DFT results

YPt2Cu [I4/mmm], lutetium-on-yttrium substitution, 1 in every 8 substituted by HSE06 hybrid DFT -> energy of substitution -0.17 eV
BaCu3InS4 [Ama2], germanium-on-indium substitution, 1 in every 4 substituted by r2SCAN meta-GGA -> energy of substitution 1.78 eV
PtPbBi6I12 [R-3], chlorine-on-iodine substitution (2-fold site), 1 in every 24 substituted by HSE06+D3(BJ) (remark: doubtful: it includes the strain energy of another functional's geometry) -> energy of substitution -0.21 eV
Pd2B [Pnnm], cadmium-on-palladium substitution, 1 in every 16 substituted by HSE06 hybrid DFT -> energy of substitution 1.45 eV
AgSbS2 [P-1], cadmium-on-silver substitution (2-fold site), 1 in every 8 substituted by TM (remark: doubtful: it includes the strain energy of another functional's geometry) -> energy of substitution 0.28 eV
Ca2SnO4 [Pbam], gadolinium-on-calcium substitution, 1 in every 8 substituted by DFT (PBEsol) -> energy of substitution 0.03 eV
CrB-type ScSi, calcium-on-scandium substitution, 1 in every 14 substituted by PET-OMat-S (machine-learned potential) -> energy of substitution 1.19 eV
As2SSe2 [P-1], tin-on-arsenic substitution (next to 3 Se), 1 in every 12 substituted by rVV10 -> energy of substitution -0.40 eV